Simulation summary

When NbScRa2O6 (Fm-3m) is calculated with DFT (r2SCAN), the calculated direct band gap is 3.22 eV. We ran DFT (r2SCAN) on Re2NiO6 (P42/mnm) and found that its volume is 10 Å³/atom.